Compound  System  Functional  Remark  Core-level C 1s binding-energy shift (relative to C bonded to 3 H and N in gaseous HNMe2, after adding the adsorbate-free surface's work function) [eV]
bare Co(0001) surface  C atom (in CH3; bonded to 3 H, and to 3 Co of the surface) of the adsorbed product of the step NMe2* → NMe* + CH3* (earlier: NMe2 is adsorbed alone), θ = 1.19 nm⁻²  PBEsol ΔSCF on r2SCAN+rVV10 geometries  not checked against measurements; the product may have lower forms  -2.34